DFT results

| crystal | symmetry | case | theory | result |
|---|---|---|---|---|
| Be2Si7S16 | I-42m, tetragonal | - | DFT-HSE06 | theoretical least direct gap 4.03 eV; density 2.08 g/cm³; energy above competing phases 40 meV/atom |
| cubic aluminum monophosphide | - | - | a thermal average over PBEsol's bands (fitted to HSE06's) | electrons' conductivity mass on HSE06's bands 0.335 mₑ |
| TlAgBi2SnSe2S3 | R3m, rhombohedral | - | r2SCAN+rVV10 | volume 25 Å³ per atom |
| AlAsO4 (aluminum orthoarsenate) | I4_1md, tetragonal | compare: structure | PBEsol against the same structure relaxed again | energy in PBEsol above the lower structure in its try's report -28 meV per atom |